{"compound": "hafnon (hafnium silicate)", "system": "Cu(Hf), charge -2, spin 1/2, about C2v symmetry, nucleus: Si with 4 O at 1.62 to 1.64 Å, 3.51 Å from the atom with the most spin, mean of 2 alike", "method": "HSE", "remark": "the isotropic part lacks core polarization", "principal ²⁹Si hyperfine value (smallest in size) [MHz]": -7.31, "principal ²⁹Si hyperfine value (middle in size) [MHz]": -7.43, "principal ²⁹Si hyperfine value (largest in size) [MHz]": -10.9}
{"compound": "Sc at the bcc Mo Σ5(001) twist boundary", "system": "dopant on Mo site, 1.01 dopant atoms/nm²", "method": "LAK + Landauer transport", "remark": "the same calculation in r2SCAN missed its lab check on pure metals' clean boundaries; may not be converged", "specific resistance added to the clean boundary's [fΩ m²]": 0.030, "specific resistance [fΩ m²]": 1.21, "mean electron reflection probability [%]": 59.2, "Landauer conductance per area [×10¹⁵ S/m²]": 0.4876}
{"compound": "B-tantalum pentoxide", "system": "Pd(Ta)", "method": "HSE", "remark": "less sure for a partly filled d or f shell; the host's gap is unsure", "transition level above valence band (0/-1) [eV]": 1.26, "transition level below conduction band (0/-1) [eV]": 3.49, "transition level above valence band (-1/-2) [eV]": 2.52, "transition level below conduction band (-1/-2) [eV]": 2.23, "transition level above valence band (-2/-3) [eV]": 2.86, "transition level below conduction band (-2/-3) [eV]": 1.89}
{"compound": "bare Ti(0001) substrate", "system": "ordered monolayer of the amine C6H7N (R-NH2 → RNH2*, R = phenyl), packing density 3.37 molecules/nm², 1 per supercell", "method": "rev-vdW-DF2", "remark": "not checked against measurements; r2SCAN+rVV10's magnetism here may be an artefact", "work function of the uncoated surface [eV]": 4.58}
{"compound": "silicon", "space_group": "Fd-3m", "system": "positive (interstitial-type) Frank partial with an He interstitial, Burgers vector 1/3⟨111⟩, line along ⟨110⟩, fault plane (111), core structure: 5/7 ring, with every atom fourfold, one defect per 15.4 Å of line", "method": "HSE06 on r2SCAN geometries", "remark": "not checked against measurements", "most stable charge state (at the core, Fermi level at mid-gap) [e]": 0.00, "most stable charge state (in the bulk, Fermi level at mid-gap) [e]": 0.00}
{"compound": "A-lanthanum oxide", "system": "V(O)-Zr(La) pair, charge +2, spin 1/2, on the O site with 4 La at a mean 2.39 Å, about C3v symmetry, nucleus: La with 6 O at 2.36 to 2.65 Å, with the most spin, mean of 3 alike", "method": "HSE", "net spin on the atom (in its Voronoi cell) [electrons]": 0.199, "net s spin on the atom (in its PAW sphere) [electrons]": 0.005, "net p spin on the atom (in its PAW sphere) [electrons]": 0.012, "net d spin on the atom (in its PAW sphere) [electrons]": 0.049, "net f spin on the atom (in its PAW sphere) [electrons]": 0.009}
{"compound": "As_Si near the Si4O5N2/Si(001) interface", "system": "1.6 Å from interface 2 in a-Si4O5N2, coordinated by 1 N and 3 O", "method": "HISS", "remark": "one site in one model; includes a wider rearrangement of the stack; not converged with the cell's size; the same calculation in HSE06 missed its lab check", "transition level above valence band of Si (+1/0) [eV]": 0.85}
{"compound": "β-Si3N4(10-10) (4.5 NH2 nm⁻², 4.5 NH nm⁻²) covered with 6.0 nm⁻² of adsorbed HCl", "system": "removal of one surface atom as NH3(g), periodic surface cell, 1.32 nm² in area", "method": "HSE06//r2SCAN+rVV10", "remark": "not checked against measurements; an upper bound", "removal energy (at the easiest site found, with any ligands taken from the surface) [eV]": 0.98}
{"compound": "amorphous Ga-Zn oxide (Ga:Zn = 1:5)", "system": "O atom (neighbours Ga at 1.90 Å (which has 4 O), Zn at 1.96 Å (4 O), Zn at 1.98 Å (4 O), Zn at 2.36 Å (5 O)), defect-free, quenched sample 4, 1 eV broadening, energy scale calibrated to ZnO's measured peak", "method": "LAK with a full core hole on r2SCAN geometries", "remark": "such values missed their lab check; a learned potential made the glass", "onset of the O K-edge absorption (where the cross-section reaches 0.25 Mb) [eV]": 532.21, "centroid of the O K-edge absorption (over 528 to 548 eV) [eV]": 538.36, "peak energy of the O K-edge absorption (1st of 2 peaks) [eV]": 534.5, "peak energy of the O K-edge absorption (2nd of 2 peaks) [eV]": 542.6}
{"compound": "cobalt", "space_group": "Fm-3m", "system": "migration of the argon interstitial, FM host, at 1 bar Ar, Henry's-law (dilute) regime assumed, compounds suppressed", "method": "r2SCAN + harmonic transition-state theory on rescaled RPBE geometries and vibrations", "remark": "not checked against measurements; the small cell strains the interstitial, raising its energy; the small cell strains the saddle, raising its energy; this functional tends to overestimate metals' moments", "log10 of the permeability in atoms/(m s) (100 °C)": -147.9, "log10 of the permeability in atoms/(m s) (400 °C)": -74.9, "log10 of the permeability in atoms/(m s) (800 °C)": -41.0}
{"compound": "third transition state in the aqueous cleavage of the Si-N bond of Si(NHSiH3)(NH2)2-NH2 (a cluster model of silicon nitride) by HF with H3PO4", "system": "3 further explicit waters, etchant at 1 mol/L, its parts already together, associative path; at this point: H transfer", "method": "B3LYP-D4/C-PCM", "Si-N distance (bond to the leaving group) [Å]": 1.978, "magnitude of the imaginary frequency [cm-1]": 471}
{"compound": "molybdenum disilicide", "space_group": "I4/mmm", "system": "vacancy-assisted gallium migration, replacing silicon, with a silicon-site vacancy as its partner", "method": "optB86b-vdW on r2SCAN geometries", "remark": "the same calculation in r2SCAN missed its lab check; may not be converged with the cell's size", "activation energy of diffusion at a fixed vacancy concentration [eV]": 0.68}
{"compound": "amorphous In-Ga-Zn oxide (In:Ga:Zn = 2:1:3)", "system": "O atom (bonded to 1 In, 1 Ga and 1 Zn; 3.04 Å from the defect) at an O vacancy (charge +2; the missing O was bonded to 2 Ga and 2 Zn; nearest metals Ga at 2.1 Å, Zn at 2.2 Å, Zn at 2.4 Å, Ga at 2.4 Å and Zn at 3.2 Å)", "method": "r²SCAN", "remark": "such values missed their lab check; a learned potential made the glass", "quadrupole coupling C_Q of ¹⁷O [MHz]": 5.39, "field-gradient asymmetry η": 0.71}
{"compound": "otherwise H-covered AlN(0001)-2×2 with N adatoms", "system": "reaction SiH3* + H* → SiH4(g) (recombinative desorption) at an adatom and the nearest rest atom (N-SiH3 and Al-H), 1.00 nm² cell", "method": "transition-state theory on HSE06-D3(BJ)//r2SCAN+rVV10", "remark": "r2SCAN+rVV10 missed its lab check on barriers; the products lie above the transition state", "log10 of the rate constant of crossing the barrier in s⁻¹ (1100 °C)": 1.7, "log10 of the rate constant of crossing the barrier in s⁻¹ (1350 °C)": 3.4, "log10 of the rate constant of crossing the barrier in s⁻¹ (1600 °C)": 4.6}
{"compound": "interface diffusion of Sn along the Cu(111)‖3C-SiC(111) coincidence interface (Si-terminated 3C-SiC)", "system": "13:9 coincidence cell, rotation angle 13.9°, SiC strained by -1.4% and -1.4%", "method": "r²SCAN", "remark": "this method missed its lab check; an idealized interface", "energy of the substitutional Sn above the most stable state of Sn there [eV]": 0.00, "energy of the pair of substitutional Sn and a vacancy on Cu sites above the most stable state of Sn there [eV]": 0.66}
{"compound": "amorphous In-Zn mixed oxide with a molar In-to-Zn ratio of 1:1", "system": "O atom (neighbours Zn at 1.93 Å (which has 4 O), Zn at 2.04 Å (4 O), In at 2.20 Å (5 O), In at 2.43 Å (6 O); 2.5 Å from the defect) at an O vacancy holding one H (charge +1; as H on metal; the missing O was bonded to 2 In and 2 Zn; nearest metals Zn at 1.9 Å, In at 2.1 Å, In at 2.2 Å, Zn at 2.3 Å and Zn at 3.0 Å)", "method": "r²SCAN", "remark": "such values missed their lab check; a learned potential made the glass", "quadrupole coupling C_Q of ¹⁷O [MHz]": -2.40, "field-gradient asymmetry η": 0.41}